OH-terminated α-cristobalite SiO2(101) bearing 4.9 single Si–OH groups per square nanometer, C atom (in C5H9N2, which has no bond to the surface; bonded to H and 2 N) of reacted 1,3-dimethylimidazol-2-ylidene (turned into C5H9N2 (with H from the slab, with no bond to the surface)), adsorbate coverage of 0.61 per nm² by PBEsol ΔSCF on r2SCAN+rVV10 geometries (remark: not checked against measurements; other products may be lower) → core-level C 1s binding-energy shift (relative to C bonded to 2 N in gaseous IMe) 2.73 eV